Calculated properties

Crystal & System & Functional & Remark & Gibbs energy of the second transition state relative to the separated reactants (H transfer, 25 °C) [kJ/mol] \\
\hline
the aqueous cleavage of the Si-O bond of SiF3-OSiH3 (a cluster model of SiO2) by water & 3 further explicit waters, in pure water, associative path & PBE0-D3(BJ)/SMD//B3LYP-D4 & this method missed its lab check; in ωB97M-V/SMD it lies below a neighboring minimum, so is no barrier from that side & 7.0 \\
B-O bond-breaking reaction in wet etching of borosilicate glass (modeled as a B(OH)$_{2}$-OSi(OH)$_{3}$ cluster) by aqueous HCl & 3 additional explicit water molecules, 1 M preassociated etchant, associative pathway & r2SCAN-D4/SMD//B3LYP-D4 & this method missed its lab check; in ωB97M-V/SMD it lies below a neighboring minimum, so is no barrier from that side & 75.3 \\